Computed values

hybrid DFT (HSE06) predicts that a (100)-cut slab of Au3Mn (thickness ≈ 8 Å, Ag substituted for the outermost Au) has a WF of 4.1 eV. hybrid DFT (HSE06) gives a Bi_{Ag} center in AgRhF6 [#148] (site fraction 1/4) a DOS within ~0.4 eV of EF of 0.056 states/eV per atom, a spin polarisation near the Fermi level of -99.97 %, a total magnetic moment per cell of 6 μ_B and a largest atomic spin magnetic moment of 0.667 μ_B. SOGGA predicts that a neutral V_{Hg} center in Ga2HgS2Se2 [#1] (vs. pure elements, 35 atoms/cell) (remark: doubtful: it includes the strain energy of another functional's geometry) has an E_form of 2.3 eV. DFT (r2SCAN) predicts that a neutral Fe-on-Th antisite in ThFeH6 [R-3m] (32-atom cell) has a theoretical maximum gap around the Fermi energy of 0.969 eV and a theoretical energy separation between the highest filled and lowest empty states of 0.969 eV. DFT (r2SCAN) predicts that a Sn2In3NiY3(10-10) slab [#189] (film thickness 6.5 Å) has a mean distance to the closest neighbouring atom of 2.858 Å, a slab thickness d between the centres of the outermost atoms of 4.726 Å and a separation of the closest pair of atoms of 2.764 Å. DFT-LDA gives a Cu_{Cd} center in InCdAsS [#160] (site fraction 1/7) a theoretical energy separation between the highest filled and lowest empty states of 0.000 eV. hybrid DFT (HSE06) predicts that AlZn4Au3Ca2 [#21] has a DOS within ~0.4 eV of EF of 0.350 states/eV per atom. DFT (PBEsol) predicts that a HgCd2O3(010) slab [#44] (film thickness 21.7 Å) has a valence band maximum below the vacuum level of 5.8 eV. rev-vdW-DF2 predicts that GaBi3S3Se3 [#6] has an average volume per atom of 27 Å³/atom. GAM gives a neutral Mo-on-Nb antisite (8-fold site) in Nb2MoRu4Ag [P4/mmm] (32-atom cell) a DOS within ~0.4 eV of EF of 0.762 states/eV per atom. optB88-vdW gives a neutral H_{i} center in AlCuNb [#107] (vs. pure elements, 27 atoms/cell) (remark: doubtful: it includes the strain energy of another functional's geometry) an E_form of 0.2 eV. DFT (PBEsol) predicts that Mn substituting for Ta (site 1 of 4) in Ta8Nb2C5 [P-1] (1 in 16) has a DOS within ~0.4 eV of EF of 0.373 states/eV per atom, a spin polarisation near the Fermi level of 2.88 %, a total magnetic moment per cell of 1.448 μ_B and a largest atomic spin magnetic moment of 1.623 μ_B. DFT (r2SCAN) predicts that the (100) surface of Ni2MnGa [I4/mmm] (3.7 Å film) has a WF of 4.3 eV. WC predicts that a Ga3ZnY2(11-20) slab [#156] (film thickness 8.7 Å) has a DOS within ~0.2 eV of EF of 0.503 states/eV per atom. vdW-DF gives a 2D form of Y2GeCl2 [#166] (number of layers: 1) (remark: doubtful: it includes the strain energy of another functional's geometry) an enthalpy of formation of -1.8 eV per atom. PET-OMAD-S (machine-learned potential) gives CuAu-ordered CuInS2 [P-4m2] an elastic stiffness coefficient c44 of 32.19 GPa and a Poisson's ratio νH in the Hill approximation of 0.355. DFT (r2SCAN) gives a δ′-Ti2N(101) slab [#141] (film thickness 14.9 Å) a DOS within ~0.2 eV of EF of 0.638 states/eV per atom. TASK predicts that a neutral V_{Cd} center (next to 4 S and 2 Se) in ordered Cd0.75Zn0.25S0.5Se0.5 [#38] (32 atoms/cell) (remark: doubtful: the moment doesn't fit the electron count, so bands are partly filled on this k-mesh) has a total magnetic moment per cell of 0.978 μ_B and a largest atomic spin magnetic moment of 0.279 μ_B. PET-OMat-S (machine-learned potential) predicts that V4Pd4Ag3Au [C2] has a Voigt–Reuss–Hill shear modulus of 60.74 GPa, a polycrystalline Young's modulus (Hill) of 159.0 GPa, a highest zone-center phonon frequency of the computed cell of 226.5 cm-1, a mixing energy relative to VPdAu and VPdAg in the C2/c structure of -2.011 meV/atom, a Poisson's ratio νH in the Hill approximation of 0.309 and a longitudinal wave velocity of the polycrystalline aggregate of 4.578 km s⁻¹. HSEsol gives a neutral Ta_{i} center in TaCu3S3Te [#160] (32 atoms/cell) a theoretical maximum gap around the Fermi energy of 0.627 eV, a theoretical energy separation between the highest filled and lowest empty states of 0.511 eV, a total magnetic moment per cell of 1 μ_B and a largest atomic spin magnetic moment of 0.415 μ_B. vdW-DF3-opt2 gives V4MoPt5 [P4/mmm] a DOS within ~0.2 eV of EF of 0.767 states/eV per atom. DFT (PBEsol) gives a Mo4Sc3(100) slab [#139] (film thickness 7.9 Å) an E_surf of 2.3 J m⁻². DFT (r2SCAN) gives a PdLaSb2(100) slab [#129] (film thickness 8.9 Å) a WF of 3.8 eV. OFR2 gives a neutral Xe interstitial in WMo3Se6Te2 [P-6m2] (36-atom cell, from the pure elements) (remark: doubtful: it includes the strain energy of another functional's geometry) an E_form of 2.6 eV.